Relaxed structures from a DFT study of Ga on Al's site near the interface of amorphous Al2O3 on amorphous In3GaZn2O8

They can include metastable forms and reference structures, such as a clean host or a free molecule. Learned potentials proposed many of the starting structures, and made any amorphous part.

A periodic cell (Al51Ga11In30O158Zn20, charge -1, net moment 1 μB), relaxed in r2SCAN:
270
Lattice="11 0 0 0 11 0 0 0 26.1985" pbc="T T T"
O 7.546 9.477 0.233
O 0.3 10.047 0.211
In 8.226 3.524 0.392
O 5.535 7.158 0.628
In 2.548 3.731 0.654
Zn 3.651 0.314 0.818
Zn 7.03 0.26 0.86
O 9.217 5.185 0.999
Ga 5.721 5.263 1.05
O 5.958 3.185 1.139
In 3.455 7.447 1.113
In 9.397 9.09 1.083
O 1.302 7.721 1.153
O 3.843 5.212 1.411
In 0.089 6.006 1.43
Zn 0.033 2.398 1.627
O 9.159 2.234 1.697
O 3.267 9.648 1.753
O 3.283 2.028 1.917
Zn 1.329 9.721 1.958
O 1.019 3.964 2.264
O 5.844 0.126 2.395
O 9.434 7.483 2.41
O 8.83 10.531 2.547
O 0.847 0.775 2.563
O 6.52 5.617 2.749
Zn 8.452 5.72 2.716
In 5.324 2.125 2.798
O 3.915 7.242 3.175
Zn 4.122 5.188 3.427
Ga 10.3 0.077 3.519
Ga 2.327 1.525 3.476
Zn 8.856 2.726 3.53
O 0.557 6.495 3.613
O 0.224 9.428 3.628
In 4.257 9.427 3.601
O 7.151 1.963 3.942
O 9.431 4.501 4.012
Ga 10.185 7.72 4.127
O 4.707 3.526 4.207
O 6.151 8.911 4.176
In 7.245 10.697 4.151
O 3.543 0.359 4.273
In 0.636 4.416 4.323
Zn 2.293 7.108 4.315
O 10.036 1.507 4.596
In 6.414 6.878 4.58
O 2.639 5.274 4.822
O 1.765 2.567 4.887
O 8.537 7.124 5.018
O 2.932 8.703 5.238
Zn 1.166 9.486 5.378
In 6.307 2.873 5.638
O 8.85 10.161 5.552
O 6.843 4.991 5.688
O 10.848 8.085 5.904
O 6.327 0.476 5.982
Zn 4.293 0.495 6.054
In 8.953 4.99 6.069
In 3.14 3.895 6.204
O 0.102 4.833 6.315
O 5.155 6.938 6.28
In 9.161 1.041 6.471
Zn 1.187 1.578 6.527
O 4.504 2.369 6.614
O 8.135 2.948 6.746
In 8.876 8.412 6.854
O 1.195 10.647 6.869
Zn 0.383 6.558 7.084
In 3.877 8.25 7.152
Zn 5.864 5.487 7.329
O 10.623 1.951 7.531
O 4.284 10.301 7.627
O 2.117 2.842 7.739
O 9.362 6.429 7.663
O 1.781 7.749 7.893
O 7.165 8.742 8.006
In 6.421 10.757 8.007
O 4.172 4.716 8.082
Ga 0.934 9.465 8.227
O 8.352 0.551 8.377
In 3.994 2.549 8.706
O 10.175 9.154 8.804
O 5.942 1.711 8.909
In 7.783 2.769 8.852
O 6.834 4.819 8.924
In 0.379 3.028 9.093
Zn 8.639 5.601 9.26
O 4.366 8.034 9.274
O 9.451 3.854 9.713
Zn 2.293 7.49 9.835
In 6.57 8.175 9.944
O 1.803 9.662 9.857
In 3.938 10.123 9.877
O 3.233 1.099 10.019
In 4.841 5.201 10.058
In 9.263 0.057 10.166
O 6.06 10.225 10.218
O 10.823 1.371 10.415
O 1.829 3.726 10.406
O 8.517 7.193 10.433
Ga 10.171 8.044 10.352
O 0.546 6.899 10.648
Zn 1.461 0.441 10.671
O 4.64 3.246 10.728
Zn 5.964 1.633 10.917
O 7.955 1.668 10.879
O 3.215 6.291 11.079
O 6.032 6.481 11.185
O 9.876 9.507 11.535
Ga 3.004 2.722 11.557
In 9.27 2.934 11.836
In 1.439 5.291 11.86
O 3.735 9.533 12.013
Zn 7.887 6.361 12.153
O 2.098 1.27 12.333
In 4.495 7.479 12.299
O 10.84 4.022 12.466
O 7.993 4.513 12.64
O 5.3 1.235 12.686
O 6.261 8.582 12.67
Zn 5.532 10.353 12.749
O 2.893 4.043 12.858
O 10.017 1.398 13.312
Ga 9.928 8.944 13.303
O 8.709 7.542 13.521
Ga 0.836 1.434 13.612
In 2.456 9.475 13.639
O 0.631 8.369 13.747
O 3.403 7.538 14.008
O 0.938 5.643 14.074
Ga 5.891 2.033 14.203
Al 10.966 4.214 14.194
O 5.677 3.884 14.255
Al 7.515 4.191 14.301
Zn 3.844 4.479 14.358
O 7.696 2.399 14.499
In 7.141 8.527 14.568
O 1.302 10.941 14.587
O 6.354 10.472 14.665
O 0.935 2.863 14.759
O 9.404 9.909 14.824
Al 0.761 7.09 14.966
O 9.475 4.459 15.139
In 9.155 1.067 15.217
O 7.287 5.681 15.37
O 3.075 9.399 15.723
Al 3.644 7.649 15.845
O 5.243 1.573 15.934
O 4.045 5.773 15.889
O 10.219 7.252 15.879
O 5.623 7.686 15.928
Al 8.966 5.985 15.978
O 1.93 6.912 16.244
Al 6.15 0.069 16.287
O 3.006 3.532 16.288
Al 9.767 8.958 16.314
Al 1.822 10.527 16.269
Al 5.762 5.859 16.384
Al 1.235 2.643 16.519
O 8.081 8.449 16.625
O 10.397 2.053 16.715
Al 2.376 5.205 16.68
O 7.837 0.388 16.793
O 2.072 1.143 16.881
Al 4.538 2.878 16.948
O 0.284 9.731 16.943
O 0.649 4.332 17.03
O 5.724 4.194 17.225
Al 9.773 3.613 17.333
O 5.494 9.856 17.387
Al 6.528 8.283 17.48
O 8.883 5.199 17.572
O 8.034 2.907 17.794
O 3.861 7.765 17.862
O 6.599 6.426 17.962
Al 7.254 4.473 18.11
O 2.586 10.271 18.23
Al 7.915 1.253 18.328
Al 4.083 9.42 18.339
O 4.202 2.056 18.45
O 2.542 5.32 18.438
Al 2.544 1.153 18.71
Al 0.827 9.647 18.68
O 1.428 2.596 18.789
Al 2.693 6.984 18.931
O 6.463 0.642 19.147
Al 1.085 4.4 19.056
O 10.194 3.522 19.151
O 1.317 8.029 19.166
O 6.807 8.579 19.237
O 10.138 9.125 19.274
O 9.313 0.917 19.366
O 0.025 5.793 19.428
Al 10.874 1.881 19.514
O 0.772 0.232 19.566
Al 7.193 6.847 19.684
O 7.474 4.774 19.864
Al 9.416 5.069 19.916
Al 10.644 7.471 19.905
Al 5.071 1.591 19.957
O 8.903 6.844 20.028
O 4.513 9.404 20.136
Al 6.363 10.039 20.274
Al 9.465 10.389 20.264
O 3.342 0.927 20.397
O 3.407 6.82 20.535
O 1.803 4.355 20.883
O 5.911 6.442 20.864
O 5.894 2.884 20.955
O 7.953 10.236 21.061
O 0.413 1.938 21.262
Al 6.115 4.686 21.307
Al 4.796 7.808 21.292
O 5.565 0.417 21.367
Al 0.925 0.229 21.486
Al 3.778 10.535 21.469
O 9.812 4.66 21.603
Al 2.913 5.535 21.626
O 0.124 7.466 21.621
O 2.063 9.871 21.569
O 10.386 10.431 21.747
O 6.132 8.829 21.969
Al 1.335 3.139 22.071
O 4.345 4.628 22.183
Al 6.479 1.73 22.292
Al 1.675 8.182 22.397
Al 0.073 5.78 22.509
O 3.59 8.265 22.59
Al 7.529 9.597 22.648
O 8.145 2.308 22.68
O 7.156 4.88 22.819
O 1.849 6.319 22.797
O 2.759 2.491 22.946
Al 8.801 4.124 22.967
O 0.59 4.064 23.327
O 4.021 10.898 23.27
Al 10.404 10.002 23.441
O 0.949 0.465 23.454
Al 4.127 3.459 23.503
O 8.939 8.898 23.462
O 7.017 0.098 23.569
O 5.566 2.434 23.674
O 9.758 5.894 23.738
Ga 2.676 0.907 23.933
O 0.713 8.826 23.863
O 4.949 6.412 24.098
Al 6.508 5.761 24.237
Al 4.099 7.89 24.221
Al 8.498 1.5 24.251
Al 9.193 7.378 24.417
Al 5.414 10.779 24.365
O 9.778 0.311 24.578
O 9.307 3.366 24.595
O 7.502 7.114 24.848
O 5.348 9.078 24.824
Al 0.04 3.836 24.965
O 3.96 3.379 25.285
O 2.769 8.033 25.348
Al 0.484 0.591 25.371
Al 5.644 2.575 25.587
O 6.553 4.6 25.568
Al 0.975 8.397 25.628
O 2.295 0.559 25.65
O 7.426 1.779 25.652
O 5.14 0.769 25.803
O 10.223 7.753 25.784
Al 6.51 8.21 25.849
O 0.424 2.318 25.854
O 0.989 4.942 25.962

A periodic cell (Al51Ga11In30O158Zn20), relaxed in r2SCAN:
270
Lattice="11 0 0 0 11 0 0 0 26.1985" pbc="T T T"
O 0.271 10.024 0.233
O 7.523 9.397 0.252
In 8.155 3.48 0.425
O 5.466 7.084 0.591
In 2.505 3.595 0.686
Zn 6.942 0.199 0.784
Zn 3.676 0.254 0.847
Ga 5.668 5.21 1.035
O 9.143 5.159 0.971
O 5.957 3.144 1.125
In 3.399 7.385 1.097
In 9.393 9.071 1.087
O 1.267 7.691 1.155
O 3.801 5.116 1.387
In 0.05 5.968 1.424
Zn 0.018 2.281 1.617
O 9.144 2.189 1.692
O 3.267 9.572 1.781
Zn 1.327 9.718 1.944
O 3.301 1.933 2.006
O 0.986 3.86 2.284
O 5.849 0.076 2.421
O 9.438 7.432 2.396
O 0.839 0.707 2.612
O 8.838 10.463 2.597
O 6.491 5.582 2.735
Zn 8.426 5.683 2.711
In 5.341 2.086 2.792
O 3.904 7.157 3.161
Zn 4.098 5.115 3.408
Ga 2.324 1.443 3.525
Zn 8.867 2.674 3.523
Ga 10.297 0.004 3.577
O 0.544 6.426 3.607
In 4.244 9.35 3.614
O 0.235 9.361 3.643
O 7.156 1.928 3.948
O 9.411 4.461 4.005
Ga 10.189 7.673 4.115
In 7.238 10.652 4.141
O 4.713 3.478 4.217
O 6.138 8.862 4.204
O 3.489 0.243 4.341
In 0.624 4.345 4.32
Zn 2.28 7.035 4.295
O 10.038 1.471 4.614
In 6.399 6.827 4.575
O 2.627 5.207 4.819
O 1.768 2.507 4.922
O 8.529 7.088 5.006
O 2.929 8.603 5.249
Zn 1.185 9.425 5.379
In 6.312 2.832 5.639
O 8.858 10.136 5.556
O 6.84 4.951 5.687
O 10.842 8.037 5.902
O 6.339 0.446 5.988
Zn 4.302 0.455 6.069
In 8.948 4.964 6.058
In 3.141 3.837 6.197
O 0.09 4.792 6.309
O 5.162 6.894 6.288
In 9.159 1.018 6.482
Zn 1.188 1.531 6.559
O 4.513 2.331 6.631
O 8.135 2.923 6.758
In 8.877 8.378 6.843
O 1.207 10.599 6.86
Zn 0.381 6.518 7.076
In 3.88 8.202 7.153
Zn 5.866 5.443 7.333
O 10.625 1.9 7.566
O 4.295 10.252 7.627
O 9.355 6.396 7.657
O 2.119 2.814 7.754
O 1.777 7.714 7.894
O 7.172 8.713 7.996
In 6.427 10.731 8.011
O 4.171 4.693 8.089
Ga 0.935 9.433 8.225
O 8.352 0.526 8.387
In 3.998 2.535 8.72
O 10.177 9.133 8.79
O 5.951 1.696 8.921
In 7.787 2.755 8.862
O 6.832 4.803 8.934
In 0.387 3.005 9.111
Zn 8.642 5.581 9.263
O 4.374 7.998 9.264
O 9.455 3.837 9.715
Zn 2.274 7.486 9.842
In 6.568 8.152 9.931
O 1.81 9.637 9.85
In 3.948 10.093 9.869
O 3.256 1.064 10.011
In 4.821 5.205 10.065
In 9.286 0.069 10.165
O 6.069 10.195 10.192
Ga 10.158 8.039 10.344
O 10.859 1.347 10.424
O 1.834 3.729 10.415
O 8.507 7.185 10.418
O 0.525 6.89 10.638
Zn 1.5 0.428 10.682
O 4.635 3.246 10.729
Zn 5.966 1.632 10.921
O 7.966 1.665 10.882
O 3.205 6.304 11.084
O 6.018 6.487 11.184
O 9.858 9.512 11.511
Ga 3.011 2.748 11.586
In 9.254 2.943 11.867
In 1.433 5.302 11.868
O 3.73 9.55 12.01
Zn 7.886 6.382 12.156
O 2.115 1.285 12.342
In 4.486 7.492 12.311
O 10.84 4.025 12.467
O 7.995 4.538 12.637
O 5.303 1.255 12.685
O 6.25 8.6 12.665
Zn 5.514 10.37 12.771
O 2.91 4.079 12.867
O 10.029 1.417 13.31
Ga 9.935 8.977 13.291
O 8.712 7.579 13.495
Ga 0.847 1.464 13.621
O 0.638 8.41 13.726
In 2.462 9.523 13.657
O 0.923 5.685 14.041
O 3.395 7.579 14.013
Ga 5.899 2.069 14.197
O 5.686 3.917 14.243
Al 10.969 4.245 14.195
Al 7.518 4.226 14.304
Zn 3.848 4.494 14.39
O 7.71 2.429 14.475
In 7.154 8.565 14.553
O 1.303 10.981 14.611
O 6.36 10.511 14.659
O 0.958 2.905 14.751
O 9.413 9.947 14.804
Al 0.769 7.127 14.948
O 9.479 4.494 15.14
In 9.166 1.103 15.221
O 7.291 5.721 15.365
O 3.067 9.439 15.73
O 5.258 1.625 15.934
O 4.057 5.819 15.897
O 10.224 7.294 15.857
Al 3.643 7.692 15.853
O 5.627 7.74 15.914
Al 8.972 6.027 15.977
O 1.93 6.944 16.232
Al 6.158 0.121 16.279
O 3.027 3.575 16.293
Al 9.779 9.002 16.298
Al 1.819 10.567 16.307
Al 5.773 5.915 16.392
Al 1.253 2.684 16.515
O 8.091 8.493 16.595
O 10.415 2.094 16.699
Al 2.388 5.248 16.692
O 7.848 0.417 16.796
O 2.074 1.19 16.909
Al 4.549 2.913 16.973
O 0.666 4.373 17.02
O 0.265 9.778 16.978
O 5.732 4.245 17.236
Al 9.793 3.653 17.321
Al 6.529 8.368 17.438
O 5.481 9.924 17.377
O 8.89 5.239 17.571
O 8.055 2.935 17.756
O 3.861 7.82 17.853
O 6.626 6.503 17.951
Al 7.275 4.493 18.097
O 2.573 10.306 18.234
Al 7.952 1.29 18.329
Al 4.08 9.475 18.347
O 2.549 5.382 18.447
O 4.219 2.08 18.472
Al 0.816 9.72 18.732
Al 2.521 1.182 18.759
O 1.46 2.669 18.828
Al 2.686 7.052 18.926
O 10.207 3.571 19.134
Al 1.096 4.462 19.072
O 6.504 0.705 19.177
O 1.305 8.083 19.176
O 6.872 8.708 19.177
O 9.324 0.986 19.406
O 0.026 5.85 19.422
O 10.149 9.199 19.375
Al 10.899 1.94 19.541
O 0.788 0.316 19.588
Al 7.229 7.013 19.614
O 7.48 4.7 19.863
Al 9.434 5.096 19.909
Al 10.647 7.522 19.926
Al 5.072 1.543 19.961
O 8.902 6.862 20.017
O 4.523 9.446 20.127
Al 6.384 10.075 20.285
Al 9.514 10.491 20.349
O 3.378 0.925 20.417
O 3.395 6.926 20.535
O 5.969 6.565 20.757
O 1.773 4.482 20.911
O 5.74 2.857 21.126
O 7.978 10.282 21.109
Al 6.212 4.846 21.204
O 0.398 2.042 21.278
Al 4.792 7.872 21.253
O 5.587 0.394 21.384
O 9.843 4.689 21.594
Al 2.917 5.642 21.628
O 2.001 9.957 21.604
Al 3.738 10.543 21.578
Al 0.95 0.386 21.711
O 0.094 7.521 21.657
O 4.454 4.803 21.907
O 6.143 8.833 21.926
O 10.396 10.558 21.874
Al 1.368 3.213 22.078
Al 6.613 1.53 22.401
Al 1.648 8.293 22.398
Al 4.512 3.18 22.492
Al 0.105 5.814 22.515
O 3.603 8.443 22.564
O 8.207 2.288 22.703
O 2.911 2.62 22.702
Al 7.496 9.571 22.651
O 7.163 4.897 22.78
O 1.874 6.441 22.812
Al 8.839 4.187 22.973
O 3.993 0.08 23.343
O 0.649 4.126 23.359
O 1.169 0.846 23.508
O 8.857 8.815 23.484
Al 10.261 9.906 23.477
O 6.965 0.035 23.565
O 5.59 2.403 23.643
O 9.733 5.865 23.72
O 4.899 6.453 23.941
O 0.702 8.951 23.888
Ga 2.904 1.375 24.205
Al 6.397 5.709 24.192
Al 4.043 7.907 24.183
Al 8.68 1.618 24.303
Al 5.368 10.732 24.377
Al 9.12 7.295 24.455
O 9.859 0.302 24.553
O 9.371 3.367 24.604
O 5.32 9.035 24.824
O 7.44 7.006 24.88
Al 0.103 3.805 24.983
Al 0.616 0.545 25.288
O 2.727 7.993 25.332
O 3.721 2.816 25.357
Al 5.561 2.555 25.522
O 6.354 4.508 25.49
O 7.462 1.779 25.597
Al 0.954 8.406 25.636
O 2.353 0.369 25.682
O 10.202 7.731 25.756
Al 6.467 8.148 25.849
O 5.24 0.679 25.86
O 0.515 2.277 25.868
O 0.982 4.916 26.018

A periodic cell (Al51Ga11In30O158Zn20), relaxed in r2SCAN:
270
Lattice="11 0 0 0 11 0 0 0 26.1985" pbc="T T T"
O 0.306 10.048 0.23
O 7.546 9.47 0.255
In 8.254 3.513 0.386
In 2.557 3.735 0.657
O 5.553 7.152 0.652
Zn 6.983 0.246 0.842
Zn 3.648 0.316 0.818
O 9.225 5.176 1.024
Ga 5.736 5.257 1.061
In 3.472 7.444 1.118
In 9.401 9.096 1.09
O 5.968 3.186 1.155
O 1.319 7.722 1.17
O 3.856 5.208 1.426
In 0.091 6.019 1.427
Zn 0.048 2.406 1.63
O 9.177 2.23 1.71
O 3.278 9.652 1.764
O 3.299 2.029 1.928
Zn 1.341 9.716 1.963
O 1.036 3.965 2.278
O 5.849 0.117 2.423
O 9.443 7.484 2.421
O 0.864 0.78 2.572
O 8.845 10.52 2.575
Zn 8.459 5.718 2.728
In 5.337 2.124 2.805
O 6.527 5.617 2.772
O 3.936 7.245 3.184
Zn 4.13 5.183 3.432
Ga 10.322 0.084 3.517
Ga 2.34 1.531 3.481
Zn 8.87 2.726 3.535
O 0.569 6.5 3.624
O 0.241 9.432 3.639
In 4.277 9.436 3.598
O 7.164 1.964 3.949
O 9.442 4.498 4.027
Ga 10.195 7.726 4.131
O 4.715 3.523 4.22
O 6.158 8.916 4.21
In 7.264 10.697 4.157
O 3.547 0.359 4.286
In 0.649 4.424 4.326
Zn 2.308 7.111 4.306
O 10.045 1.501 4.607
In 6.422 6.88 4.585
O 2.655 5.28 4.834
O 1.776 2.57 4.893
O 8.544 7.126 5.026
O 2.945 8.705 5.238
Zn 1.18 9.487 5.381
In 6.321 2.875 5.641
O 8.851 10.159 5.576
O 6.856 4.992 5.696
O 10.853 8.092 5.91
O 6.342 0.483 5.987
Zn 4.309 0.5 6.056
In 8.966 4.99 6.076
In 3.152 3.887 6.201
O 0.116 4.839 6.319
O 5.162 6.93 6.282
In 9.173 1.04 6.479
Zn 1.19 1.584 6.528
O 4.522 2.372 6.623
O 8.143 2.947 6.752
In 8.885 8.409 6.86
O 1.197 10.653 6.867
Zn 0.396 6.564 7.079
In 3.892 8.252 7.141
Zn 5.87 5.48 7.332
O 10.629 1.972 7.528
O 4.3 10.298 7.618
O 2.131 2.838 7.738
O 9.372 6.427 7.667
O 1.794 7.756 7.881
O 7.171 8.735 8.002
In 6.435 10.755 8.004
O 4.179 4.719 8.085
Ga 0.944 9.469 8.223
O 8.366 0.543 8.381
In 4.003 2.55 8.71
O 10.186 9.156 8.794
O 5.956 1.711 8.911
In 7.791 2.768 8.856
O 6.841 4.818 8.925
In 0.393 3.025 9.101
Zn 8.648 5.596 9.264
O 4.377 8.036 9.257
O 9.457 3.848 9.706
Zn 2.297 7.503 9.826
O 1.818 9.655 9.848
In 6.574 8.174 9.939
In 3.955 10.115 9.873
O 3.259 1.083 10.007
In 4.84 5.201 10.062
In 9.285 0.068 10.165
O 6.078 10.22 10.195
Ga 10.172 8.049 10.343
O 10.858 1.353 10.393
O 1.852 3.738 10.393
O 8.517 7.201 10.417
O 0.544 6.902 10.62
Zn 1.497 0.44 10.67
O 4.647 3.246 10.725
Zn 5.971 1.62 10.916
O 7.968 1.661 10.871
O 3.219 6.307 11.066
O 6.029 6.494 11.166
O 9.867 9.515 11.517
Ga 3.015 2.746 11.569
In 9.253 2.941 11.848
In 1.444 5.307 11.847
O 3.739 9.539 12.008
Zn 7.891 6.377 12.146
O 2.111 1.291 12.326
In 4.498 7.483 12.302
O 10.854 4.01 12.424
O 7.968 4.521 12.592
O 5.311 1.238 12.681
O 6.261 8.584 12.663
Zn 5.525 10.355 12.784
O 2.91 4.077 12.851
O 10.02 1.397 13.293
Ga 9.929 8.966 13.297
O 8.71 7.565 13.495
Ga 0.838 1.444 13.601
In 2.463 9.483 13.644
O 0.633 8.387 13.725
O 0.921 5.668 14.022
O 3.406 7.544 14.006
Ga 5.895 2.059 14.193
O 5.686 3.905 14.237
Al 10.963 4.23 14.151
Al 7.535 4.217 14.277
Zn 3.851 4.494 14.368
O 7.705 2.416 14.463
In 7.141 8.518 14.572
O 1.314 10.959 14.581
O 0.933 2.886 14.733
O 6.352 10.464 14.665
O 9.41 9.924 14.816
Al 0.758 7.1 14.943
O 9.448 4.501 15.028
In 9.148 1.079 15.207
O 7.283 5.713 15.342
O 3.069 9.403 15.72
O 5.247 1.584 15.918
O 4.05 5.783 15.897
Al 8.973 5.981 15.944
O 10.214 7.263 15.854
Al 3.643 7.653 15.851
O 5.622 7.698 15.932
O 1.924 6.906 16.222
Al 6.146 0.076 16.283
O 3.009 3.541 16.276
Al 9.768 8.967 16.309
Al 1.823 10.539 16.273
Al 5.772 5.87 16.38
Al 1.228 2.656 16.491
O 8.081 8.473 16.62
O 10.39 2.071 16.688
Al 2.376 5.21 16.687
O 7.831 0.405 16.786
O 2.06 1.161 16.882
Al 4.543 2.887 16.941
O 0.284 9.738 16.942
O 0.646 4.329 17.034
O 5.739 4.199 17.21
Al 9.777 3.595 17.387
O 5.493 9.866 17.39
O 8.887 5.18 17.526
Al 6.534 8.295 17.483
O 8.039 2.902 17.822
O 3.853 7.774 17.862
O 6.614 6.432 17.959
Al 7.263 4.477 18.108
O 2.586 10.283 18.223
Al 7.918 1.245 18.336
Al 4.083 9.429 18.345
O 4.21 2.063 18.443
O 2.542 5.326 18.443
Al 2.549 1.165 18.709
Al 0.827 9.648 18.681
O 1.429 2.597 18.819
Al 2.7 6.987 18.942
Al 1.096 4.4 19.075
O 6.467 0.638 19.156
O 10.195 3.518 19.181
O 1.323 8.031 19.169
O 6.812 8.582 19.241
O 10.142 9.121 19.278
O 9.322 0.912 19.369
O 0.026 5.787 19.439
Al 10.883 1.877 19.544
O 0.775 0.226 19.584
Al 7.202 6.851 19.685
O 7.487 4.782 19.863
Al 10.653 7.47 19.914
Al 5.077 1.595 19.955
Al 9.422 5.07 19.953
O 8.911 6.845 20.041
O 4.518 9.407 20.143
Al 6.371 10.041 20.282
Al 9.474 10.384 20.27
O 3.356 0.93 20.391
O 3.414 6.821 20.543
O 1.813 4.358 20.897
O 5.92 6.446 20.868
O 5.899 2.893 20.954
O 7.961 10.235 21.07
O 0.419 1.931 21.288
Al 6.122 4.693 21.313
Al 4.803 7.812 21.296
O 5.573 0.424 21.378
Al 0.93 0.221 21.496
Al 3.789 10.544 21.473
O 9.82 4.657 21.631
Al 2.923 5.538 21.64
O 0.139 7.461 21.63
O 2.079 9.874 21.587
O 10.392 10.421 21.759
O 6.137 8.834 21.979
Al 1.349 3.137 22.081
O 4.355 4.632 22.199
Al 6.479 1.745 22.289
Al 1.687 8.179 22.408
Al 0.089 5.779 22.529
O 3.601 8.256 22.602
O 8.148 2.299 22.693
Al 7.542 9.589 22.654
O 7.165 4.875 22.829
O 1.862 6.32 22.815
O 2.771 2.481 22.954
Al 8.803 4.103 22.981
O 0.613 4.063 23.34
O 4.031 10.896 23.28
O 0.949 0.454 23.474
Al 4.134 3.457 23.513
O 8.949 8.892 23.478
Al 10.415 9.996 23.452
O 7.037 0.088 23.593
O 5.574 2.431 23.686
O 9.788 5.895 23.768
Ga 2.678 0.896 23.937
O 0.722 8.818 23.879
O 4.962 6.407 24.133
Al 6.522 5.754 24.249
Al 4.109 7.885 24.231
Al 8.475 1.453 24.252
Al 9.208 7.375 24.433
Al 5.423 10.773 24.371
O 9.78 0.299 24.597
O 9.317 3.367 24.608
O 5.356 9.073 24.839
O 7.517 7.105 24.865
Al 0.048 3.842 24.97
O 3.97 3.376 25.298
Al 0.485 0.594 25.379
O 2.782 8.033 25.364
Al 5.657 2.581 25.596
O 6.568 4.591 25.582
Al 0.987 8.397 25.64
O 2.299 0.558 25.659
O 7.431 1.775 25.666
O 5.157 0.761 25.821
O 10.234 7.749 25.81
O 0.438 2.323 25.865
Al 6.518 8.199 25.857
O 0.996 4.944 25.977
